Simulation summary

## interstitial H near the interface of SiO2 on GaN(1-100), 0.9 Å into the amorphous SiO2 from interface 2, bonded to 1 O at charge +1, bonded to 1 Si at charge -1
hybrid DFT (HSE06) results
remark: one site in one model
total spin magnetization in charge state +1: 0.00 μB
shortest bond distance from the H atom, to a neighbouring O, charge state +1: 1.045 Å
Q(H) from IAO analysis, charge state +1: 0.39 e